Calculated properties

Compound, System, Method, Remark, "Film thickness from the topmost atom of the uncoated substrate to the topmost atom of the monolayer, ignoring hydrogen [Å]"
bare β-Ga2O3(010), "ordered monolayer of the alcohol C12H26O (R-OH → RO* + H*, R = dodecyl, H* on a surface anion), molecules packed at 2.91 per nm², 2 to a cell", rev-vdW-DF2, this kind of calculation missed its lab check, 9.7
bare MgO(100), "ordered monolayer of C6H6O (R-OH → RO* + H*, R = phenyl, H* on a surface anion), 4.55 molecules per nm², 2 per cell", rev-vdW-DF2, "this kind of calculation missed its lab check; protons moved, so the layer isn't quite the equation's product", 5.8